[HSEsol] barium strontium tin oxide Ba3SrSn4O12 [Pmm2, no. 25] (remark: doubtful: it includes the strain energy of another functional's geometry): energy of mixing from SrSnO3 and BaSnO3 in the Imma structure = 9.757 meV/atom